Calculated properties

Within PBEsol, B on Si's site in zinc-blende GeSi in F-43m (ordered model, charge -1) is found to have a shortest B–Ge distance around B (×4) of 2.15 Å and a k_stretch(B–Ge) for the 4 nearest Ge atoms of 6.0 eV/Å².